DFT (r2SCAN) gives the Vac_{As}–O_{As} center in GaAs (μ_tot(q = 0) = 0 μB, μ_tot(q = -1) = 1 μB) (remark: one charge is never the lowest (negative U); the same atoms are lower as another defect) a mass-weighted displacement ΔQ between charge states 0 and -1 of 4.11 amu^½ Å and a largest single-atom relaxation between charge states 0 and -1 of 0.41 Å.
hybrid DFT (HSE06) gives an O vacancy with added H near the interface of amorphous Al2O3 on β-Ga2O3(-201) (1.4 Å into the amorphous Al2O3 from interface 1) (remark: one site in one model; the passivant doesn't stay bonded at the defect; its depth differs with its charge; this method missed its lab check) a (+3/+1) charge-state transition level above the valence-band edge of β-Ga₂O₃ of 3.20 eV.
r²SCAN ΔSCF on r²SCAN+rVV10 geometries gives a surface Zn atom (bonded to 4 O; 1.2 Å below the adsorbate-free surface's top heavy atom; one of 3 alike) beside the adsorbed product of the step O-H* + InMe2(dmp) → O-InMe(dmp)* + CH4 (dmp = 3-dimethylaminopropyl) on (0001)-oriented wurtzite-phase ZnO, surface-hydroxylated to 5.6 bridging OH groups/nm² (at a coverage of 0.92/nm²) (remark: its lab check passed, but had no case like this; the slab has an unscreened polarization field; the slab's own field lowers the top's lines by roughly 0.2 eV against the substrate's; the product may have lower forms) a Zn 2p3/2 relative binding energy (substrate line set to zero) of 0.59 eV and an initial-state contribution to the Zn 2p3/2 core-level shift relative to the substrate peak of 0.41 eV.
r²SCAN+rVV10//rev-vdW-DF2 gives the dissociation of adsorbed NH₃ into adsorbed NH₂ and H on Rh(100) (remark: the same calculation in rev-vdW-DF2 missed its lab check) a forward activation barrier from the adsorbed reactant of 0.96 eV and a transition-state energy referenced to the vapour-phase reactant of -0.34 eV.
r²SCAN (VASP) gives sulfur on a silver site at a coherent twin boundary (CTB) on (111) in Ag (Fm-3m) (remark: not checked against measurements) a segregation energy at the site closest to the fault plane (negative = bound) of -0.024 eV.
ωB97M-V/SMD//B3LYP-D4 gives the second transition state in the aqueous cleavage of the Si-Ge bond of Si(OH)3-Ge(GeH3)3 (a cluster model of SiGe) by F⁻ (3 further explicit waters, etchant at 1 mol/L, associative path; at this point: Si-Ge breaks) a Wiberg bond order between the central Si and the leaving Ge of 0.42, a net atomic charge of the silicon centre from intrinsic atomic orbitals of 1.82 e and an IAO-derived partial atomic charge on the Ge being displaced of -0.40 e.
DFT (LDA) gives P42/nmc Hf₀.₅Zr₀.₅O₂ containing 6.25 cation% Al, 3.12 cation% Ti and compensating vacancies on 1.56% of O sites (unstressed, disorder represented by a single Zr₁₅Hf₁₄Al₂TiO₆₃ quasirandom cell) (remark: not checked against measurements; the tetragonal cell is distorted, and is tetragonal only on average) a shortest lattice parameter of the pseudocubic cell of 5.007 Å, an intermediate axis length of the pseudocubic unit cell of 5.017 Å and a longest pseudocubic lattice parameter of 5.123 Å.
r²SCAN + dilute-defect thermodynamics gives molybdenum antisite on the silicon site paired with silicon interstitial in MoSi₂ (I4/mmm) (most stable configuration found) (remark: not checked against measurements; may not be converged with the cell's size) an apparent defect formation energy at 300 °C, stoichiometric composition of 8.89 eV, an E_f^eff (300 °C, 0.2 at.% excess Mo) of 5.35 eV and an E_f^eff (300 °C, 0.2 at.% excess Si) of 11.28 eV.
transition-state theory on HSE06-D3(BJ)//r²SCAN+rVV10 with a ωB97M-V cluster correction gives the etch step (*Ge)SiCl3 + Cl(g) → *Ge• + SiCl4(g) (Cl• breaking the last Si-Ge back bond, from the Si side; once the site has reacted with 2 Cl2) on Si₀.₅Ge₀.₅(100)-(2×1) with one Cl per dimer atom (at a site where one Si atom starts bonded to Cl at 2.07, Cl at 2.07, Cl at 2.09, Cl at 2.68, Ge at 2.55 Å, 1.22 nm² cell) (remark: r2SCAN+rVV10 missed its lab check on barriers; includes the strain of a crowded layer; one random arrangement of the alloy; semilocal DFT tends to lower or remove radicals' barriers; without the halogen atom's spin-orbit coupling) a common logarithm of the reaction frequency per free site in s⁻¹ at 25 °C, gas supplied at 1 Torr of -3.3, a common logarithm of the reaction frequency per free site in s⁻¹ at 250 °C, gas supplied at 1 Torr of 0.0 and a common logarithm of the reaction frequency per free site in s⁻¹ at 600 °C, gas supplied at 1 Torr of 1.8.
DFT (r2SCAN) gives the B_{Mg}–Al_{Mg} center in MgO (charge +2, Cs symmetry, atom: the defect's B, with 3 O and 3 Mg as neighbours) a largest principal self-force constant with all other atoms frozen of 41.9 eV/Å², an intermediate principal value of the onsite force-constant tensor Φii (all other atoms clamped) of 41.1 eV/Å² and a smallest eigenvalue of the on-site force-constant matrix with all other atoms held fixed of 17.1 eV/Å².
DFT (r2SCAN) predicts that vacancy-mediated migration of Zr in TaN (P-62m) (occupying the Ta lattice site, associated with a missing Ta atom) has a zirconium Bader net charge in the minimum-energy state of 1.96 e, a magnetic moment of Zr in the lowest-energy state of 0 μB, a relaxation volume in the lowest-energy state of -0.5 Å3 and a d_min(Zr-N) in the lowest-energy configuration of 2.22 Å.
hybrid DFT (HSE06) gives the Vac_{N}–B_{Ga} center in GaN (total magnetic moment 1 μB for q = +2 and 0 μB for q = +1, metastable configuration at q = +1) (remark: one charge is never the lowest (negative U); such values missed their lab check) a ΔE_rel at q = +2, initial geometry q = +1 of 0.92 eV, a SHR in charge state +2, from the geometry of charge state +1 of 39, an energy of the effective phonon mode at charge +2, 1D configuration coordinate for the +2/+1 transition of 21 meV, a ΔE_rel at q = +1, initial geometry q = +2 of 1.03 eV, a SHR in charge state +1, from the geometry of charge state +2 of 38 and an energy of the effective phonon mode at charge +1, 1D configuration coordinate for the +2/+1 transition of 25 meV.
r²SCAN molecular dynamics predicts that one impact of a neutral 25 eV Br atom on reconstructed adsorbate-free β-Si₃N₄(0001) (θ = 0°, aim point 0.1 Å from the topmost Si, impact parameter 0.10 Å to an Si 0.6 Å below the top and 1.66 Å to an N at the top, T = 0 K, depth positive below the host's top atom, negative above) (remark: one trajectory, not a mean) has an E_kin of the slab at 1.2 fs of 0.00 eV, an E_kin of the slab at 9.2 fs of 0.01 eV, an E_kin of the slab at 17.2 fs of 0.06 eV, an E_kin of the slab at 25.3 fs of 0.23 eV, an E_kin of the slab at 32.4 fs of 3.81 eV and an E_kin of the slab at 36.4 fs of 10.58 eV.
DD-r²SCAN gives N on C's site next to a vacancy of Si in 4H-SiC (P63mc) (on the hexagonal site of C and the quasi-cubic site of Si, net spin 1 μB at charge 0 and 2 μB at charge -1) (remark: may be a broken-symmetry spin state) a (-1/0) acceptor level above the valence band of 1.66 eV and a (-1/0) acceptor level below the conduction band of 1.84 eV.
RPBE ΔSCF on r²SCAN+rVV10 geometries predicts that a C atom (in CH3; bonded to 3 H, and to Pd of the surface; one of 2 alike) of reacted GaMe3 (split into CH3Ga (on Pd) and 2 × CH3 (on Pd)) on bare Pd(111) surface (at a coverage of 0.95/nm²) (remark: its lab check passed, but had no case like this; other products may be lower) has a C 1s core-level binding energy relative to EF (calibrated against one experimental peak) of 282.93 eV.
r²SCAN ΔSCF on HSE06 geometries gives a Si atom (bonded to 4 O at 1.58 to 1.76 Å; 2.4 Å from the defect's centre; 6.0 Å into the amorphous SiO2 from the other interface) at interstitial H (charge +1; 4.9 Å into the amorphous SiO2 from the interface) in a stack of SiO₂ on Si₀.₇₅Ge₀.₂₅(110) pseudomorphic to Si (remark: atoms' shifts narrowly missed their lab check; one small model of the interface; a final state kept from drawing electrons into an empty level; the frozen core made Si's shifts 12% too large in test molecules) a Si 2p core-level shift relative to the same atom in the defect-free structure of 1.99 eV.